Calculated properties

With r²SCAN+rVV10, we obtain for amorphous (ZrO$_2$)$_{0.67}$(GeO$_2$)$_{0.05}$(TeO$_2$)$_{0.28}$ (remark: a learned potential made the glass) an electronic dielectric constant of 4.53 and a static dielectric constant of 20.4.

With r²SCAN+rVV10, we obtain for a-SiNaAlOx (Si:Na:Al = 71:19:10) (remark: a learned potential made the glass; the cells have voids) an electronic dielectric constant of 2.18 and a static dielectric constant of 4.97.

Calculations on amorphous (Ta$_2$O$_5$)$_{0.381}$(HfO$_2$)$_{0.413}$(Al$_2$O$_3$)$_{0.119}$(Nb$_2$O$_5$)$_{0.087}$ with r²SCAN+rVV10 (remark: a learned potential made the glass) yield an electronic dielectric constant of 4.00 and a static dielectric constant of 17.5.

With r²SCAN+rVV10, we obtain for amorphous (Al$_2$O$_3$)$_{0.487}$(B$_2$O$_3$)$_{0.193}$(SiO$_2$)$_{0.319}$ (remark: a learned potential made the glass) an electronic dielectric constant of 2.50 and a static dielectric constant of 6.15.

With r²SCAN+rVV10, we obtain for amorphous Hf53Ta25Si22 oxide (remark: a learned potential made the glass) an electronic dielectric constant of 3.77 and a static dielectric constant of 14.1.

Calculations on amorphous Si$_{0.92}$La$_{0.08}$O$_{0.518}$N$_{0.962}$ with r²SCAN+rVV10 (remark: a learned potential made the glass) yield an electronic dielectric constant of 3.67 and a static dielectric constant of 8.83.

With r²SCAN+rVV10, we obtain for amorphous Ge$_{47}$Sb$_9$Te$_{15}$Se$_{29}$ (at.%) (remark: a learned potential made the glass) an electronic dielectric constant of 17.2 and a static dielectric constant of 28.2.

Calculations on amorphous (Bi$_2$O$_3$)$_{0.66}$(Nb$_2$O$_5$)$_{0.34}$ with r²SCAN+rVV10 (remark: a learned potential made the glass) yield an electronic dielectric constant of 5.00 and a static dielectric constant of 31.7.

With r²SCAN+rVV10, we obtain for amorphous (SnO$_2$)$_{0.649}$(In$_2$O$_3$)$_{0.203}$(Ga$_2$O$_3$)$_{0.149}$ (remark: a learned potential made the glass) an electronic dielectric constant of 4.25 and a static dielectric constant of 15.6.

With r²SCAN+rVV10, we obtain for amorphous Ge34Se66 (remark: a learned potential made the glass) an electronic dielectric constant of 6.42 and a static dielectric constant of 8.98.

Calculations on amorphous (La$_2$O$_3$)$_{0.695}$(ZrO$_2$)$_{0.305}$ with r²SCAN+rVV10 (remark: a learned potential made the glass) yield an electronic dielectric constant of 4.40 and a static dielectric constant of 29.8.

With r²SCAN+rVV10, we obtain for amorphous Si60B26Al14 oxide (remark: a learned potential made the glass) an electronic dielectric constant of 2.16 and a static dielectric constant of 4.06.

With r²SCAN+rVV10, we obtain for amorphous (HfO$_2$)$_{0.824}$(Al$_2$O$_3$)$_{0.135}$(Ta$_2$O$_5$)$_{0.041}$ (remark: a learned potential made the glass) an electronic dielectric constant of 4.08 and a static dielectric constant of 17.8.

With r²SCAN+rVV10, we obtain for amorphous Si69Al17Ca14 oxynitride with 25% N (remark: a learned potential made the glass) an electronic dielectric constant of 2.80 and a static dielectric constant of 6.84.

Calculations on amorphous (In$_2$O$_3$)$_{0.266}$(SnO$_2$)$_{0.342}$(GeO$_2$)$_{0.228}$(ZrO$_2$)$_{0.165}$ with r²SCAN+rVV10 (remark: a learned potential made the glass) yield an electronic dielectric constant of 4.13 and a static dielectric constant of 16.3.

With r²SCAN+rVV10, we obtain for amorphous (HfO$_2$)$_{0.684}$(Y$_2$O$_3$)$_{0.316}$ (remark: a learned potential made the glass) an electronic dielectric constant of 4.19 and a static dielectric constant of 20.3.

With r²SCAN+rVV10, we obtain for amorphous (Bi$_2$O$_3$)$_{0.414}$(PbO)$_{0.438}$(Al$_2$O$_3$)$_{0.148}$ (remark: a learned potential made the glass) an electronic dielectric constant of 4.83 and a static dielectric constant of 22.7.

With r²SCAN+rVV10, we obtain for amorphous Ge$_{45}$Te$_{16}$Se$_{39}$ (at.%) (remark: a learned potential made the glass) an electronic dielectric constant of 12.4 and a static dielectric constant of 23.8.

Calculations on amorphous (TiO$_2$)$_{0.88}$(SiO$_2$)$_{0.12}$ with r²SCAN+rVV10 (remark: a learned potential made the glass) yield an electronic dielectric constant of 5.08 and a static dielectric constant of 24.6.

With r²SCAN+rVV10, we obtain for amorphous (SnO$_2$)$_{0.602}$(SiO$_2$)$_{0.323}$(In$_2$O$_3$)$_{0.075}$ (remark: a learned potential made the glass) an electronic dielectric constant of 3.58 and a static dielectric constant of 11.6.

Calculations on amorphous (SiO$_2$)$_{0.726}$(Al$_2$O$_3$)$_{0.242}$(B$_2$O$_3$)$_{0.032}$ with r²SCAN+rVV10 (remark: a learned potential made the glass) yield an electronic dielectric constant of 2.30 and a static dielectric constant of 4.79.

With r²SCAN+rVV10, we obtain for amorphous Ga$_{17}$Sb$_{23}$Se$_{60}$ (at.%) (remark: a learned potential made the glass) an electronic dielectric constant of 8.99 and a static dielectric constant of 20.2.

With r²SCAN+rVV10, we obtain for amorphous (SnO$_2$)$_{0.728}$(Ga$_2$O$_3$)$_{0.156}$(ZnO)$_{0.116}$ (remark: a learned potential made the glass) an electronic dielectric constant of 4.13 and a static dielectric constant of 14.8.

Calculations on amorphous (ZrO$_2$)$_{0.71}$(Nb$_2$O$_5$)$_{0.161}$(Al$_2$O$_3$)$_{0.129}$ with r²SCAN+rVV10 (remark: a learned potential made the glass) yield an electronic dielectric constant of 4.51 and a static dielectric constant of 20.9.

Calculations on amorphous ZrSiO4 with r²SCAN+rVV10 (remark: a learned potential made the glass) yield an electronic dielectric constant of 3.31 and a static dielectric constant of 11.7.

With r²SCAN+rVV10, we obtain for amorphous (SiO$_2$)$_{0.754}$(Al$_2$O$_3$)$_{0.093}$(CaO)$_{0.153}$ (remark: a learned potential made the glass) an electronic dielectric constant of 2.36 and a static dielectric constant of 6.02.

With r²SCAN+rVV10, we obtain for amorphous (ZrO$_2$)$_{0.444}$(La$_2$O$_3$)$_{0.16}$(SiO$_2$)$_{0.321}$(Al$_2$O$_3$)$_{0.074}$ (remark: a learned potential made the glass) an electronic dielectric constant of 3.67 and a static dielectric constant of 16.5.

Calculations on amorphous Zr35La13Te52 oxide with r²SCAN+rVV10 (remark: a learned potential made the glass) yield an electronic dielectric constant of 4.34 and a static dielectric constant of 19.7.

With r²SCAN+rVV10, we obtain for amorphous (Ta$_2$O$_5$)$_{0.315}$(Al$_2$O$_3$)$_{0.298}$(ZrO$_2$)$_{0.387}$ (remark: a learned potential made the glass) an electronic dielectric constant of 3.93 and a static dielectric constant of 15.3.

With r²SCAN+rVV10, we obtain for amorphous (ZnO)$_{0.8}$(SiO$_2$)$_{0.2}$ (remark: a learned potential made the glass) an electronic dielectric constant of 3.56 and a static dielectric constant of 11.1.

Calculations on amorphous (TiO$_2$)$_{0.907}$(Ta$_2$O$_5$)$_{0.093}$ with r²SCAN+rVV10 (remark: a learned potential made the glass) yield an electronic dielectric constant of 5.49 and a static dielectric constant of 30.2.

With r²SCAN+rVV10, we obtain for amorphous Hf70La23Si7 oxynitride with 43% N (remark: a learned potential made the glass) an electronic dielectric constant of 5.38 and a static dielectric constant of 23.5.